Simulation summary

AuSi29N40 [Pm]
functional: DFT (r2SCAN)
heat of formation: -1.13 eV per atom

ordered Sc₀.₂₅Ga₀.₇₅N₅O₁₄ [I4̄]
functional: HSE06+D3
heat of formation: -0.45 eV per atom